{"compound": "amorphous InGaZnO4 of low density (5.53 g/cm³)", "system": "Ga atom (with a share of the trapped electrons; neighbours O at 1.86, 1.86 and 1.93 Å; nearest metal In at 2.65 Å; 1.8 Å from the defect) at an O vacancy (charge 0; the missing O was bonded to 2 In and 1 Ga; nearest metals Ga at 1.8 Å, In at 1.8 Å, In at 2.7 Å, Ga at 2.9 Å and Zn at 3.3 Å)", "method": "HSE06 ΔSCF on r²SCAN geometries", "remark": "not checked against measurements; a learned potential made the glass", "core-level Ga 2p binding-energy shift (relative to its element's mean in the defect-free film) [eV]": -0.73}